Computed values

formula; space group; system; theory; remark; result
ZrSi2 (zirconium disilicide); No. 63; titanium-on-silicon substitution, Si site, Wyckoff 4c, nearest neighbor Si, dNN = 2.60 Å; DFT (PBEsol); "not checked against measurements; it's magnetic in only some functionals"; "formation energy relative to the most stable Ti site in the extreme Zr-rich limit, where a native defect has zero formation energy 0.76 eV; formation energy relative to the most stable Ti site in the extreme Si-rich limit, where a native defect has zero formation energy 5.33 eV; E_f − E_f,min for Ti sites at mid-range chemical potentials 2.59 eV"
CuAl2 (copper dialuminide); No. 140; titanium-on-copper substitution; r2SCAN meta-GGA; not checked against measurements; "formation energy relative to the most stable Ti site in the extreme Cu-rich limit, where a native defect has zero formation energy 2.15 eV; formation energy relative to the most stable Ti site in the extreme Al-rich limit, where a native defect has zero formation energy 0.81 eV; E_f − E_f,min for Ti sites at mid-range chemical potentials 1.48 eV"
CoSi (cobalt monosilicide); No. 198; titanium-on-cobalt substitution; DFT (PBEsol); "not checked against measurements; it's magnetic in only some functionals"; "formation energy relative to the most stable Ti site in the extreme Co-rich limit, where a native defect has zero formation energy 3.66 eV; formation energy relative to the most stable Ti site in the extreme Si-rich limit, where a native defect has zero formation energy 0.00 eV; E_f − E_f,min for Ti sites at mid-range chemical potentials 1.62 eV"
Al3Sc (scandium trialuminide); No. 221; titanium-on-scandium substitution; DFT (PBEsol); not checked against measurements; "formation energy relative to the most stable Ti site in the extreme Al-rich limit, where a native defect has zero formation energy 0.00 eV; formation energy relative to the most stable Ti site in the extreme Sc-rich limit, where a native defect has zero formation energy 0.45 eV; E_f − E_f,min for Ti sites at mid-range chemical potentials 0.00 eV"
Mo3Si (trimolybdenum silicide); No. 223; titanium-on-molybdenum substitution; DFT (PBEsol); not checked against measurements; "formation energy relative to the most stable Ti site in the extreme Mo-rich limit, where a native defect has zero formation energy 0.23 eV; formation energy relative to the most stable Ti site in the extreme Si-rich limit, where a native defect has zero formation energy 0.00 eV; E_f − E_f,min for Ti sites at mid-range chemical potentials 0.00 eV"
NbSi2 (niobium disilicide); No. 180; titanium-on-silicon substitution; DFT (PBEsol); not checked against measurements; "formation energy relative to the most stable Ti site in the extreme Nb-rich limit, where a native defect has zero formation energy 0.00 eV; formation energy relative to the most stable Ti site in the extreme Si-rich limit, where a native defect has zero formation energy 5.59 eV; E_f − E_f,min for Ti sites at mid-range chemical potentials 2.32 eV"
RuAl; Pm-3m; Ti on Ru's site; RPBE; not checked against measurements; "formation energy relative to the most stable Ti site in the extreme Ru-rich limit, where a native defect has zero formation energy 2.57 eV; formation energy relative to the most stable Ti site in the extreme Al-rich limit, where a native defect has zero formation energy 0.49 eV; E_f − E_f,min for Ti sites at mid-range chemical potentials 1.53 eV"